Computed values

amorphous In-Zn oxide (In:Zn = 1:3), O atom (bonded to 1 In and 3 Zn; 3.24 Å from the defect) at an O vacancy holding two H (charge 0; as two H on metals; the missing O was bonded to 4 Zn; nearest metals Zn at 1.7 Å, Zn at 2.0 Å, Zn at 2.5 Å, Zn at 3.1 Å and Zn at 3.4 Å) / HSE06 on r²SCAN geometries (remark: such values missed their lab check; a learned potential made the glass; includes a lasting rearrangement of the glass) / quadrupole coupling C_Q of ¹⁷O -1.93 MHz
hydroxylated monoclinic HfO2(-111), with 2.3 terminal OH and 2.3 bridging OH per nm², surface Hf atom (bonded to 6 O, and to Cl of the adsorbate; 1.9 Å below the adsorbate-free surface's top heavy atom; one of 2 alike) beside reacted PCl3 (split into Cl2P (on Hf and O) and Cl (on Hf)), coverage 0.76 per nm² / HSE06 ΔSCF on r²SCAN+rVV10 geometries (remark: its lab check passed, but had no case like this; other products may be lower; less sure for a transition metal in a compound) / core-level Hf 4f7/2 binding-energy shift (relative to the substrate's own line) 0.03 eV